Computed values

Q: What does HSE06 on r²SCAN geometries give for an O atom (bonded to 3 Zn; 3.30 Å from the defect) at an O vacancy holding one H (charge -1; as H on metal; the missing O was bonded to 1 Ga and 2 Zn; nearest metals Zn at 1.6 Å, Ga at 1.7 Å, Zn at 2.1 Å, Zn at 2.8 Å and Zn at 3.7 Å) in InGaZnO$_4$ (amorphous, low density, 5.24 g/cm³) (remark: such values missed their lab check; a learned potential made the glass; it may ionize in a larger cell; metals trap two of the electrons, and in HSE06 such forms are almost never as stable as charge +1)?
A: The electric quadrupole coupling constant C_Q of the O-17 nucleus is 3.87 MHz.